DFT results

| Crystal | Space group | Case | Functional | Remark | K (= Z*w·ρ, j ∥ jump direction, negative along the electron flow) [μΩ·cm] |
|---|---|---|---|---|---|
| elemental silver | Fm-3m, #225 | exchange of a host Ag atom with a neighboring Ag vacancy, hop length 2.9 Å, hop vector (0, 0.5, 0.5) in units of the lattice vectors a, b, c | LAK + a wind-force scattering model | the same calculation in r2SCAN missed its lab check | -63 |
| aluminium | Fm-3m, #225 | Re solute–vacancy exchange jump into a neighboring Al site, hop length 2.83 Å, hop vector (0, 0.5, 0.5) in units of the lattice vectors a, b, c | RPBE + a wind-force scattering model | the same calculation in r2SCAN missed its lab check; may depend on the cell's size | -1542 |
| ruthenium metal | P6₃/mmc, #194 | Nb solute–vacancy exchange jump into a neighboring Ru site, hop length 2.64 Å, hop vector (0.33, 0.67, 0.5) in units of the lattice vectors a, b, c | RPBE + a wind-force scattering model | the same calculation in r2SCAN missed its lab check; its sign is often wrong in transition metals | 114 |